Simulation summary

In3Ga6As8Te [Cm] (middle pair) was studied in BEEF-vdW, where its calculated HOMO-LUMO gap equals 0.000 eV. Within DFT (LDA), Sb substituting for Se (site 3 of 5) in TiSn4Se10 [P-3m1] (10% Sb) is found to have a calculated HOMO-LUMO gap of 0.000 eV. A neutral Mo vacancy (site 2 of 3) in Mo3VSeTe7 [P3m1] (36-atom cell) was studied in rev-vdW-DF2 (remark: doubtful: the moment doesn't fit the electron count, so bands are partly filled on this k-mesh), where its calculated HOMO-LUMO gap equals 0.000 eV. The V_Ga⁰ defect (site 1 of 5) in Ga₅AlN₆ [Pm, monoclinic] (calculated in a cell of 24 atoms) was studied in HSEsol, where its calculated HOMO-LUMO gap equals 0.821 eV, its net magnetic moment of the simulation cell (spin only) equals 3 Bohr magnetons and its max. atomic spin moment m_s equals 0.665 Bohr magnetons. Within DFT-PBEsol, Ba substituting for Cs in CsAuNH3 [C2/c] (1 in 8) is found to have a calculated HOMO-LUMO gap of 0.000 eV. Within DFT-r2SCAN, the V_Si⁰ defect (site 3 of 3) in ordered TiPtGe₀.₂₅Si₀.₇₅ [R3m, rhombohedral] (calculated in a cell of 36 atoms) is found to have a calculated HOMO-LUMO gap of 0.000 eV. The Si_N⁰ defect (next to 1 Ge) in ordered Sn₁.₅Ge₀.₅SiN₄ [R3m, rhombohedral] (calculated in a cell of 28 atoms) was studied in DFT-HSE06, where its calculated HOMO-LUMO gap equals 0.000 eV. Within BEEF-vdW, the Zn_Mg⁰ defect in ordered SrMg₀.₅Zn₀.₅Bi₂ [C2, monoclinic] (calculated in a cell of 32 atoms) is found to have a calculated HOMO-LUMO gap of 0.000 eV. Pb₃SnSSe₃ [Pmm2, orthorhombic] was studied in r2SCAN+rVV10, where its calculated HOMO-LUMO gap equals 0.134 eV. Within DFT-r2SCAN, the As_Ge defect (site 8 of 8) in ordered Sn₀.₂₅Si₀.₂₅Ge₀.₅ [P1, triclinic] (substitution level 1/16) is found to have a calculated HOMO-LUMO gap of 0.000 eV. The V_Sn⁰ defect in SnSi₆ [C2/m, monoclinic] (calculated in a cell of 42 atoms) was studied in DFT-r2SCAN, where its calculated HOMO-LUMO gap equals 0.000 eV. Within DFT-HSE06, the N_O defect (site 4 of 4) in RbSO₄F [P1̄, triclinic] (substitution level 1/16) is found to have a calculated HOMO-LUMO gap of 3.994 eV, a net magnetic moment of the simulation cell (spin only) of 1 Bohr magnetons and a max. atomic spin moment m_s of 0.489 Bohr magnetons. Te substituting for P (site 2 of 2) in KNaMg2P2 [P4mm] (1 in 8) was studied in TPSSh, where its calculated HOMO-LUMO gap equals 0.000 eV. Within DFT-r2SCAN, the Hg_In defect in InCuFe₂Se₄ [I4̄2m, tetragonal] (substitution level 1/4) is found to have a calculated HOMO-LUMO gap of 0.000 eV. Within DFT-HSE06, a neutral Fe-on-Cl antisite (1-fold site) in FeCl4 [Cmmm] (30-atom cell) is found to have a calculated HOMO-LUMO gap of 0.000 eV, a net magnetic moment of the simulation cell (spin only) of 3 Bohr magnetons and a max. atomic spin moment m_s of 4.009 Bohr magnetons. The I_S defect (site 4 of 5) in ordered HfSnS₂.₅Se₁.₅ [P3m1, trigonal] (substitution level 1/15) was studied in r2SCAN+D3(BJ)-ATM, where its calculated HOMO-LUMO gap equals 0.000 eV.